DFT results

Compound & Space group & System & Method & Remark & Result & experiment \\
\hline
RuCrSb2 & Pmc21 & spins 90° spiral & DFT-PBEsol & - & density of states within about 0.4 eV of the Fermi level 0.673 states/eV per atom; largest spin moment on one atom 2.598 μB & - \\
SrLa$_3$Mg$_4$ & Cmmm, no. 65 & - & r2SCAN+SOC & - & density of states within about 0.4 eV of the Fermi level 0.998 states/eV per atom & - \\
In$_6$PBi$_2$Sb$_3$ & Cm, no. 8 & +1% uniaxial deformation along [001] & DFT-r2SCAN & - & density of states within about 0.4 eV of the Fermi level 0.075 states/eV per atom; energy relative to the unstrained cell 0.544 meV/atom; uniaxial stress, positive in tension 0.519 GPa & - \\
NbSn2PtTe7Se & Pm & - & DFT-HSE06 & - & density of states within about 0.4 eV of the Fermi level 0.342 states/eV per atom & - \\
MnGeTe3 & R-3 & spins alternating (10-10) planes & rev-vdW-DF2 & - & density of states within about 0.4 eV of the Fermi level 0.639 states/eV per atom; largest spin moment on one atom 3.046 μB; energy relative to the ferromagnetic start 54.25 meV per Mn atom & - \\
ReMo$_3$SSe$_7$ & Pm, no. 6 & - & r2SCAN+D3(BJ) & - & density of states within about 0.4 eV of the Fermi level 0.229 states/eV per atom & - \\
MgTaRuCu & F$\bar{4}$3m, no. 216 & - & DFT-r2SCAN & - & density of states within about 0.4 eV of the Fermi level 0.657 states/eV per atom & - \\
ScMn$_3$Cu$_{12}$ & P4/mmm, no. 123 & - & DFT-PBEsol & not the ground state & density of states within about 0.4 eV of the Fermi level 0.721 states/eV per atom; spin polarisation near the Fermi level -52.04 %; largest spin moment on one atom 3.639 μB & - \\
Mn$_3$Pt & P$\bar{4}$m2, no. 115 & - & DFT-PBEsol & - & density of states within about 0.4 eV of the Fermi level 1.073 states/eV per atom; largest spin moment on one atom 2.594 μB & Mn3Pt (phase not stated): ordered moment = 3 μB (for Mn, 77 K, atomically ordered) \\
Sn$_2$Ta$_2$SSe$_7$ & P3m1, no. 156 & - & r2SCAN+D3(BJ) & - & density of states within about 0.4 eV of the Fermi level 0.328 states/eV per atom & - \\
Ti$_6$Nb$_3$FeRu$_2$ & Cmmm, no. 65 & -4.5% uniaxial deformation along [100], cell otherwise fixed & DFT-HSE06 & - & density of states within about 0.4 eV of the Fermi level 0.531 states/eV per atom; energy relative to the unstrained cell 28.25 meV/atom; uniaxial stress, positive in tension -13.51 GPa & - \\
TaAs$_2$BiO$_{10}$ & Fmm2, no. 42 & at 8 GPa & DFT (LDA) & - & density of states within about 0.4 eV of the Fermi level 0.337 states/eV per atom & - \\